[r²SCAN] rhombohedral YRhAl4Ge2 (11-20) (R-3m, No. 166), 8.2 Å thin film: N(E) within ~0.2 eV of EF = 0.356 states/eV per atom
[r²SCAN] tetragonal TaNbCrRu (1 1 0) (P4mm, No. 99), 8.7 Å thin film (remark: doubtful: the cells may be in different spin or electronic states, so their differences needn't come from the stated change): N(E) within ~0.2 eV of EF = 0.934 states/eV per atom
[GGA-PBEsol] tetragonal Sr3Ca4 (1 0 1) (I4/mmm, No. 139), 9.0 Å thin film: N(E) within ~0.2 eV of EF = 1.485 states/eV per atom
[r2SCAN+SOC] tetragonal CaAg3In (1 0 0) (I4mm, No. 107), 6.2 Å thin film: N(E) within ~0.2 eV of EF = 0.537 states/eV per atom
[TM] monoclinic PtSe4 (P2_1/c, No. 14): N(E) within ~0.2 eV of EF = 0.291 states/eV per atom
[rVV10] monoclinic NiCuS4 (C2/c, No. 15), ultrathin sheet, thickness 1 layer (remark: doubtful: the average over energy may be far from the value at the Fermi level itself, and can even change the other way): N(E) within ~0.2 eV of EF = 0.555 states/eV per atom
[r2SCAN-L] NaFeH3 (P63/mmc): N(E) within ~0.2 eV of EF = 0.423 states/eV per atom, spin polarization P close to the Fermi level = -65.26 %, largest atomic spin magnetic moment = 1.820 Bohr magnetons
[HISS] Ti4Ir2Co (R-3m), (10-11) surface, 10.9 Å film (remark: doubtful: the run may have ended in a false, metastable or unconverged electronic or spin state): N(E) within ~0.2 eV of EF = 0.343 states/eV per atom, spin polarization P close to the Fermi level = 7.81 %, largest atomic spin magnetic moment = 1.869 Bohr magnetons
[GGA-PBEsol] orthorhombic AgCu (0 0 1) (Cmmm, No. 65), 6.9 Å thin film (remark: doubtful: the k-mesh, or the interpolation on it, may be too coarse): N(E) within ~0.2 eV of EF = 0.239 states/eV per atom
[DFT-LDA] cubic Rh2CoAl (Fm-3m, No. 225): N(E) within ~0.2 eV of EF = 1.413 states/eV per atom, average vF = 1.452 10⁵ m/s, spin polarization P close to the Fermi level = -84.18 %, largest atomic spin magnetic moment = 1.886 Bohr magnetons
[r2SCAN+SOC] hexagonal SrPt3Si2 (10-10) (P6_3/mmc, No. 194), 10.9 Å thin film: N(E) within ~0.2 eV of EF = 0.467 states/eV per atom
[HSE] hexagonal SrAuAg (P-6m2, No. 187): N(E) within ~0.2 eV of EF = 0.275 states/eV per atom, average vF = 9.643 10⁵ m/s
[DFT-LDA] tetragonal BaZrIr (1 0 0) (P4/nmm, No. 129), 14.0 Å thin film: N(E) within ~0.2 eV of EF = 1.116 states/eV per atom
[BEEF-vdW] SrMgAgZn (R3m), (11-20) surface, 4.7 Å film: N(E) within ~0.2 eV of EF = 0.775 states/eV per atom
[vdW-DF-C09] LaYAuZn (P4mm), (110) surface, 7.7 Å film (remark: doubtful): N(E) within ~0.2 eV of EF = 0.960 states/eV per atom
[HSE] AgCu2, (11-20)-oriented slab, t_film ≈ 8 Å, surface ∥ parent {211}_cubic, outermost Ag → Pt: N(E) within ~0.2 eV of EF = 0.205 states/eV per atom
[HSE] Sr4Mg3Ag, (110)-oriented slab, ~11 Å thick, indexed on the ordered crystal's axes, outermost Sr replaced by Ba: N(E) within ~0.2 eV of EF = 0.863 states/eV per atom
[r²SCAN] hexagonal Ru3Ir (10-10) (P6_3/mmc, No. 194), 9.3 Å thin film (remark: doubtful): N(E) within ~0.2 eV of EF = 1.294 states/eV per atom
[GGA-PBEsol] hexagonal Pd3In (0001) (P6_3/mmc, No. 194), 15.9 Å thin film (remark: doubtful): N(E) within ~0.2 eV of EF = 0.823 states/eV per atom
[HSE] tetragonal LaNiGe3 (1 0 0) (I4mm, No. 107), 6.6 Å thin film: N(E) within ~0.2 eV of EF = 0.369 states/eV per atom
[GGA-PBEsol] monoclinic Fe3Pt4Ni2 (1 0 0) (C2/m, No. 12), 7.8 Å thin film: N(E) within ~0.2 eV of EF = 1.079 states/eV per atom
[r2SCAN+SOC] hexagonal ScPd6Sn2 (10-10) (P-62m, No. 189), 19.4 Å thin film: N(E) within ~0.2 eV of EF = 0.312 states/eV per atom
[r²SCAN] monoclinic NbMoAl6 (0 1 0) (C2/m, No. 12), 5.8 Å thin film: N(E) within ~0.2 eV of EF = 0.323 states/eV per atom, largest atomic spin magnetic moment = 0.000 Bohr magnetons
[HSE] Zr3Au2Zn4, (001) film, about 14 Å thick ({10-11} on the underlying hexagonal axes), with Hg for the outermost Zn: N(E) within ~0.2 eV of EF = 0.468 states/eV per atom